When BaSr2Mg2As4 (C2/m) is calculated with DFT-PBEsol, the energy of mixing from Ba3Mg2As4 and Sr3Mg2As4 in the C2/m structure is 18.67 meV/atom.
When Ba2SrMg2As4 (C2/m) is calculated with DFT-HSE06 (remark: doubtful: it includes the strain energy of another functional's geometry), the energy of mixing from Ba3Mg2As4 and Sr3Mg2As4 in the C2/m structure is -16.30 meV/atom.